Computed values

NaSrFe₂O₆ (P4/mmm) was studied in r²SCAN, where its crystal density equals 4.96 g/cm3, its signed distance to the hull of all other phases (positive above) equals 74 meV atom⁻¹, its cohesive energy (E_coh) equals 4.74 eV per atom and its density of states at the Fermi energy equals 0.26 per eV per atom. When PbSO4 (Pnma) is measured, the cohesive energy is 2390.4 kJ/mol (298.15 K, atomisation enthalpy at 298 K). When PbSO4 (anglesite, Pnma) is measured, the density is 6.2 g/cm³. Within GGA-PBE, PbSO4 (Cmcm) is found to have a crystal density of 4.97 g/cm3 and a cohesive energy (E_coh) of 4.50 eV per atom. Within r²SCAN, LiFeP (P4/nmm) is found to have a crystal density of 3.70 g/cm3, a signed distance to the hull of all other phases (positive above) of -35 meV atom⁻¹, a cohesive energy (E_coh) of 3.81 eV per atom and a density of states at the Fermi energy of 0.11 per eV per atom. Within r²SCAN, ZnFe₂TcO₆ (R3̄) is found to have a crystal density of 5.89 g/cm3, a signed distance to the hull of all other phases (positive above) of 52 meV atom⁻¹ and a cohesive energy (E_coh) of 5.03 eV per atom. Within DFT-LDA, NaCd₂ (Fd3̄m) is found to have a crystal density of 6.09 g/cm3 and a density of states at the Fermi energy of 0.26 per eV per atom. Within r²SCAN, Na₄MoO₅ (F4̄3m) is found to have a crystal density of 2.26 g/cm3, a signed distance to the hull of all other phases (positive above) of 181 meV atom⁻¹ and a cohesive energy (E_coh) of 4.29 eV per atom. Sr3N2(CN2)2 (P-1) was studied in r²SCAN, where its crystal density equals 3.50 g/cm3 and its cohesive energy (E_coh) equals 5.33 eV per atom. Within r²SCAN+U, ScMoI2Cl4 (Pmma) is found to have a crystal density of 3.29 g/cm3.